DFT results

formula & case & method & remark & N↑ − N↓ in the atom's Voronoi cell [electrons] \\
\hline
diamond cubic elemental silicon & Sn$_{\mathrm{Si}}$–Si$_{\mathrm{i}}$, charge +1, spin 1/2, about Cs symmetry, nucleus: Si with 4 Si at 2.38 to 2.39 Å, 2.77 Å from the atom with the most spin & r2SCAN on HSE06 geometries & this charge is never the stable one & 0.015 \\